DFT results

We ran r2SCAN meta-GGA on Au (fcc) sigma-7 (321)[-111] symmetric tilt grain boundary with Bi solute (solute on the Au site 3.7 Å away from the interface plane, boundary area of 0.95 nm² per solute atom) (remark: this method missed its lab check) and found that its ΔE$_{seg}$ (bulk Au substitutional reference, negative = exothermic segregation) is -0.27 eV.